Computed values

Within r²SCAN, the CsCl-type RhAl(110) / 7 atomic planes of N-terminated rock-salt TaN(111) / CsCl-type RhAl(110) junction (listed from the bottom up, matched at 8:12:8 surface cells, strained by up to 2.9%, each crystal's close-packed rows turned from the last one's by 7° then 7°) (remark: an idealized interface; a layer is distorted or partly rebuilt) is found to have an interplanar spacing across the interface between TaN and the upper RhAl of 3.01 angstrom, a nearest-neighbour N–Al spacing (minimum) between the TaN and the overlying RhAl of 3.02 angstrom and a nearest-neighbour N–Rh spacing (minimum) between the TaN and the overlying RhAl of 3.31 angstrom.